Formula  Space group  System  experiment  Theory  Computed Eg [eV]
ZrS2  P6_3mc  two-dimensional structure, 1-layer  bulk ZrS2 (phase not stated): band gap 1.7 eV (bulk)  r2SCAN+rVV10  1.41